Computed values

r2SCAN meta-GGA run on CrNbN2 in P4/mmm, no. 123, ferromagnetic finished: DOS near EF (about ±0.4 eV) = 0.378 states/eV per atom, degree of spin polarisation around EF = 14.95 %, largest single-site spin moment (m_max) = 2.756 Bohr magnetons
DFT (PBEsol) run on Sr6SiGeO2 in Imm2, no. 44 finished: volume = 25.1 Å³ per atom
DFT (PBEsol) run on BaPbTi2O6 in Amm2, no. 38, (001)-plane biaxial strain: -0.75% finished: E_strained − E_unstrained = 1.711 meV atom⁻¹, half-trace of the in-plane stress tensor (compression negative) = -2.642 GPa
DFT (PBE) run on Al2SbAs in R3m, no. 160 finished: calculated energy gap = 0.36 eV